First-principles data

Task: estimate the DFT (r2SCAN) result for LaMg3Pd2 in C2/m.
Answer: D(EF) 0.48 per eV per atom

Task: estimate the r²SCAN+U result for Tl5U2Br12 in No. 12.
Answer: average Bader volume of Tl 34.7 Å^3, average Bader volume of U 21.5 Å^3 and average Bader volume of Br 41.4 Å^3

Task: estimate the r²SCAN+rVV10 shifted to the HSE06 gap result for Na2LiBi in No. 194.
Answer: computed absorption threshold measured from the band-gap energy 0.12 eV, lowest photon energy with direct absorption coefficient α_dir ≥ 10 μm⁻¹ 2.16 eV, linear absorption coefficient (direct transitions, 589 nm) 8.4 per μm and η_max of an ideal 0.5 μm thick solar cell (direct transitions only) 14.6 %

Task: estimate the r²SCAN+U result for Ra2ZnPuO6 in No. 71.
Answer: Zn–O nearest-neighbor distance 1.98 Å, Pu–O nearest-neighbor distance 2.03 Å and Ra–O nearest-neighbor distance 2.98 Å

Task: estimate the r²SCAN+U+rVV10 shifted to the HSE06 gap result for FeGe2F6 in No. 15.
Answer: computed absorption threshold measured from the band-gap energy 0.43 eV, lowest photon energy with direct absorption coefficient α_dir ≥ 10 μm⁻¹ 2.55 eV, linear absorption coefficient (direct transitions, 589 nm) 0.76 per μm and η_max of an ideal 0.5 μm thick solar cell (direct transitions only) 17.4 %

Task: estimate the DFT (r2SCAN) result for ordered LaAu2Ge0.5Si1.5 in No. 115 (remark: metallic, and in good metals electrons carry most of the heat).
Answer: ratio of bulk modulus to shear modulus 2.79, longitudinal wave velocity 4.06 km/s, transverse speed of sound 2.00 km/s, mean acoustic wave velocity 2.25 km/s, θD 246 K and minimum lattice thermal conductivity 0.61 W m⁻¹ K⁻¹

Task: estimate the DFT (r2SCAN) result for Sr3AcRhO6 in R-3c.
Answer: hole eff. mass (ab plane) 4.7 mₑ and effective mass of holes in the c direction 2.3 mₑ

Task: estimate the DFT (r2SCAN) result for Pd5CdP in P4/mmm.
Answer: reflectance at a wavelength of 450 nm 58 %, reflectance at a wavelength of 550 nm 58 %, reflectance at a wavelength of 633 nm 60 % and reflectance at a wavelength of 650 nm 60 %

Task: estimate the r²SCAN+U result for Cs2TlCeF6 in Fm-3m.
Answer: net magnetization 0.10 μB/atom

Q: What does DFT (r2SCAN) give for ordered SrMg2Ge1.5Si0.5 in No. 115?
A: The average Bader charge of Sr is 1.37 e, the average Bader charge of Mg is 1.50 e, the average Bader charge of Ge is -2.37 e and the average Bader charge of Si is -1.65 e.

Task: estimate the DFT (r2SCAN) result for LuMn4Al8 in I4/mmm.
Answer: Lu 5d PDOS at EF (states/eV/Lu atom) 0.27, Lu 4f PDOS at EF (states/eV/Lu atom) 0.002, Mn 3d PDOS at EF (states/eV/Mn atom) 0.48 and Al 3p PDOS at EF (states/eV/Al atom) 0.11

Q: What does r²SCAN+U give for Sr5Cr3O12F in P21?
A: The theoretical density is 4.19 g cm⁻³.

Task: estimate the DFT (r2SCAN) result for bismuth orthoborate in No. 33.
Answer: electric field gradient Vzz at Bi -33.6 ×10²¹ V/m², Bi quadrupolar asymmetry parameter ηQ 0.32, absolute value of the nuclear quadrupole coupling constant of bismuth 342 MHz, highest Bi NQR frequency 56.6 MHz, electric field gradient Vzz at B 3.09 ×10²¹ V/m² and B quadrupolar asymmetry parameter ηQ 0.08

Task: estimate the r²SCAN+rVV10 shifted to the HSE06 gap result for Rb2K3AgP2 in P63/mmc.
Answer: computed absorption threshold measured from the band-gap energy 0.76 eV, lowest photon energy with direct absorption coefficient α_dir ≥ 10 μm⁻¹ 2.13 eV, linear absorption coefficient (direct transitions, 589 nm) 8.6 per μm and η_max of an ideal 0.5 μm thick solar cell (direct transitions only) 16.5 %

Q: What does DFT (r2SCAN) give for Sc8RhSn2 in No. 71?
A: The elastic constant C11 is 135 GPa, the elastic constant C12 is 43.3 GPa, the elastic constant C13 is 41.0 GPa, the elastic constant C22 is 130 GPa, the elastic constant C23 is 53.7 GPa and the elastic constant C33 is 118 GPa.

Q: What does DFT (r2SCAN) give for α-quartz-type GaAsO4 in P3121?
A: The electron density-of-states effective mass is 0.43 mₑ, the effective conduction band density of states (300 K) is 7.1e+18 cm^-3, the energy separation between the two lowest conduction bands is 1.32 eV, the mh is 12 mₑ, the DOS effective mass m*_DOS (holes) is 25 mₑ and the effective density of states in the valence band at 300 K is 3.1e+21 cm^-3.

Task: estimate the DFT (r2SCAN) result for ZrNiPdAl5 in No. 107.
Answer: average Bader charge of Zr 0.85 e, average Bader charge of Ni -1.73 e, average Bader charge of Pd -2.62 e and average Bader charge of Al 0.70 e

Q: What does DFT (r2SCAN) give for Ag6Ga5 in No. 12?
A: The spectral width of the indefinite-permittivity range is 0.00 eV and the avg. Im ε_inter for λ from 800 to 2500 nm is 70.

Q: What does DFT (r2SCAN) give for LaPtGa5 in No. 123?
A: The atomic volume is 19.8 Å^3/atom.

Task: estimate the r²SCAN+rVV10 result for layered double perovskite Cs4Bi2CdCl12.
Answer: shear modulus of elasticity 9.2 GPa, Young's modulus (Y) 23.9 GPa, ν 0.30, theoretical density 4.08 g cm⁻³, inverse volume compressibility 19.5 GPa and universal anisotropy factor AU 0.05

Q: What does DFT (r2SCAN) give for Zr5Co4Ru in P4/mmm?
A: The worst-axis ρ0λ is 19.6 ×10⁻¹⁶ Ω m² and the transport spin polarization is 38 %.

Task: estimate the DFT (r2SCAN) result for SrNi5Zn7 in No. 44.
Answer: unscreened Drude ħω_p 4.27 eV, minimum unscreened ħω_p over polarizations 2.77 eV, lowest plasmon energy ħω_pl 12.67 eV, localised surface plasmon Q factor (−ε1/ε2) for 633 nm light 0.37, total solar absorptance of an opaque surface 34 % and luminous transmittance of a 10 nm thick film 26 %

Task: estimate the r²SCAN+rVV10 result for Sr2NpZrS6 in No. 14.
Answer: absolute value of the nuclear quadrupole coupling constant of zirconium 8.78 MHz and highest Zr NQR frequency 2.53 MHz

Task: estimate the DFT (r2SCAN) result for La3Ni3Bi4 in I-43d.
Answer: formation energy from the elements -0.70 eV atom⁻¹